Calculated properties

With Boltzmann transport with scattering in proportion to the density of states (r2SCAN's bands fitted to HSE06's, with spin-orbit coupling), we obtain for In4Sb2S9 (No. 165) (temperature: 300, bands: hse06, doping: 19) a Seebeck coefficient with 10¹⁹ electrons per cm³ at 300 K, with scattering in proportion to the density of states of -166 μV/K and a Seebeck coefficient with 10¹⁹ holes per cm³ at 300 K, with scattering in proportion to the density of states of 451 μV/K.